r2SCAN meta-GGA predicts that tetragonal YCuOSe [#129] (pressure: 2.5 GPa) has an average volume per atom of 16 Å³ per atom.